BaRuTeO6 [P312]
functional: Boltzmann equation in r²SCAN
remark: without scattering by spins
ratio of the lattice thermal conductivity in r2SCAN at 300 K in the best direction to that in the worst: 1.98
lattice thermal conductivity in r2SCAN at 300 K in the worst direction: 3.26 W/(m K)
mean lattice thermal conductivity at 300 K by the Boltzmann equation in r2SCAN: 5.38 W/(m K)

monoclinic CsBaBi2 [C2/m, No. 12]
functional: r2SCAN
magnetic moment: 0.0 μB/atom

monoclinic AgAsO4 [C2/c, No. 15]
functional: r²SCAN+rVV10
formation energy: -0.8 eV/atom

hexagonal Mg2ZnBN3 [P63/mmc, No. 194]
functional: derived from AMSET without the carriers' screening of phonons (r²SCAN's bands fitted to HSE06's, with spin-orbit coupling), and from the phonons' Boltzmann equation (r²SCAN)
peak figure of merit with holes at 900 K for the lattice scaled from 300 K: 0.080

tetragonal ScCuGa5 [P4/mmm, No. 123]
functional: phonons alone in r²SCAN, at 300 K
mean free path of electrons at 300 K in r2SCAN: 6.7 nm

zinc silicate-II
functional: r2SCAN
lattice thermal conductivity in its best direction at 300 K by the Boltzmann equation in r2SCAN: 11.18 W/(m K)

Sc3Se2S2 [C2/m]
functional: r²SCAN+rVV10, harmonic
lowest optical phonon at Γ (negative if imaginary) by r2SCAN: 120 cm⁻¹
highest phonon at Γ without the LO shift by r2SCAN: 340 cm⁻¹
lowest phonon among the waves that double the cell (negative if imaginary) by r2SCAN: 53 cm⁻¹
most imaginary phonon (negative, or 0 if there is none) by r2SCAN: 0 cm⁻¹
top of the phonon spectrum by r2SCAN: 343 cm⁻¹
mean phonon frequency by r2SCAN: 202 cm⁻¹

tetragonal LiBO2 (lithium metaborate) [I-42d, No. 122], temperature: 900, bands: hse06, doping: 19
functional: Boltzmann transport with scattering in proportion to the density of states (r²SCAN's bands fitted to HSE06's, with spin-orbit coupling)
Seebeck coefficient with 10¹⁹ electrons per cm³ at 900 K, with scattering in proportion to the density of states: -310 μV/K
Seebeck coefficient with 10¹⁹ holes per cm³ at 900 K, with scattering in proportion to the density of states: 584 μV/K

rhombohedral Gd3YO6 [R-3, No. 148]
functional: Boltzmann equation in the hybrid HSE06
remark: without scattering by spins
ratio of the best direction's lattice thermal conductivity to the worst's at 300 K by the Boltzmann equation in HSE06: 1.10
lattice thermal conductivity in its worst direction at 300 K by the Boltzmann equation in HSE06: 9.00 W/(m K)
mean lattice thermal conductivity at 300 K by the Boltzmann equation in HSE06: 9.58 W/(m K)
mean lattice thermal conductivity in HSE06 at 300 K in grains of 20 nm: 2.7 W/(m K)

Pb3V2O8 [R-3m]
functional: HSE06
magnetic moment: 0.0 μB/atom

orpiment (arsenic trisulfide)
functional: r²SCAN+rVV10
electron mass in the lightest direction: 1.27 mₑ
electron mass in the heaviest direction: 2.16 mₑ
electrons' distance to the next band at their edge: 0.30 eV
electrons' least distance to the next band, among the states near their edge: 0.00 eV
distance from the electrons' edge to the other spin's: 0.00 eV
hole mass in the lightest direction: 0.55 mₑ

orthorhombic Ba3Ag3Cd8 [Immm, No. 71]
functional: r2SCAN
formation energy: -0.3 eV/atom

trigonal Cs2SnF6 (cesium hexafluorostannate) [P-3m1, No. 164], (01-12) surface plane
functional: r2SCAN
surface energy: 0.2 J/m2

monoclinic Zn2Sn2SbAs3 [C2, No. 5]
functional: Boltzmann equation in r²SCAN+rVV10
share of the lattice thermal conductivity that is tunnelling between modes at 300 K by the Boltzmann equation in r2SCAN: 0.82 %
ratio of the best direction's lattice thermal conductivity to the worst's at 300 K by the Boltzmann equation in r2SCAN: 1.08
lattice thermal conductivity in its worst direction at 300 K by the Boltzmann equation in r2SCAN: 12.46 W/(m K)
mean width of the phonons, as a share of their frequency, at 300 K by the Boltzmann equation in r2SCAN: 1.04 %
mean lattice thermal conductivity in r2SCAN with dispersion forces at 300 K: 13.0 W/(m K)

InGe2Bi [I-42d]
functional: r²SCAN+rVV10
magnetic moment: 0.0 μB/atom

cubic NbFe3Ni12 [Im-3m, No. 229], double counting: fixed, bands: r2scan, kelvin: 600
functional: r²SCAN+DMFT at 600 K with a fixed double counting
remark: sensitive to the assumed scattering
paramagnet's power factor at 600 K by DMFT: 4.4 μW/(cm K²)